Q: What does r2SCAN+rVV10 give for O5V2 [No. 57]?
A: The magnetization M is 0.00 Bohr magnetons per atom.

Q: What does r2SCAN+rVV10 give for ordered InI0.5Br0.5 [No. 59]?
A: The magnetization M is 0.00 Bohr magnetons per atom.

Task: estimate the r2SCAN+rVV10 result for IrO4PSn3 [No. 146].
Answer: magnetization M 0.00 Bohr magnetons per atom

Task: estimate the r2SCAN+rVV10 result for LiNa2RhSn4 [No. 123].
Answer: magnetization M 0.00 Bohr magnetons per atom

Q: What does r2SCAN+rVV10 give for La3AsBr3 [Pm-3m] (remark: the magnetic order is undecided)?
A: The magnetization M is 0.00 Bohr magnetons per atom.

Q: What does r2SCAN+rVV10 give for AlCl4Li [No. 112]?
A: The magnetization M is 0.00 Bohr magnetons per atom.

Task: estimate the r2SCAN+rVV10 result for LuCBr [C2/m].
Answer: magnetization M 0.00 Bohr magnetons per atom

Q: What does r2SCAN+rVV10 give for C3I6OY7 [No. 51]?
A: The magnetization M is 0.00 Bohr magnetons per atom.

Task: estimate the r2SCAN+rVV10 result for Cs2O5Ti2 [No. 215].
Answer: magnetization M 0.00 Bohr magnetons per atom

Task: estimate the r²SCAN result for ZnZr3 [No. 221].
Answer: magnetization M 0.00 Bohr magnetons per atom

Task: estimate the r²SCAN result for zinc-blende InSb.
Answer: magnetization M 0.00 Bohr magnetons per atom

Task: estimate the GGA-PBEsol result for AlBaLi4 [No. 166].
Answer: magnetization M 0.00 Bohr magnetons per atom